First-principles data

Compound; Case; Theory; Remark; Computed change in the band gap on doping (between the host-like band edges) [eV]
In-doped Si3Ge (P-4m2, 1.04% of Si sites substituted, 3.8×10²⁰ cm⁻³); ordered alloy, periodic array of neutral dopants, site beside 2 Si and 2 Ge, at the undoped r2SCAN lattice, site symmetry mm2, no spin-orbit coupling; TASK on r²SCAN geometries; "the same calculation in HSE06 missed its lab check; another form is close in energy, and other methods may prefer it"; -0.109
crystalline InGaZnO4 (R3m) at a substitutional Tl doping level of 3.1×10²¹/cm³ (Ga-site fraction 25%); crystal with Ga and Zn in separate layers, periodic array of neutral dopants, at the undoped r2SCAN lattice, no spin-orbit coupling; r2SCAN; the same calculation in HSE06 missed its lab check; -0.356
Fd-3m diamond containing 1.4×10²¹ cm⁻³ of substitutional N (0.781% of all C sites); periodic array of neutral dopants, at the undoped r2SCAN lattice, site symmetry 3m, no spin-orbit coupling; LAK on r²SCAN geometries; "not checked against measurements; other states lie between the host-like edges"; -0.060
2H-phase WS2 (P63/mmc) with 12.5% substitution of V for W (dopant density 2.3×10²¹ cm⁻³); bulk layered crystal, periodic array of neutral dopants, at the undoped r2SCAN+rVV10 lattice, no spin-orbit coupling; HSE06 on r²SCAN+rVV10 geometries; this method missed its lab check; -0.264